Simulation summary

According to r2SCAN, ThZrGe2O8 (I-4m2) has a computed least direct gap with spin-orbit coupling of 4.46 eV.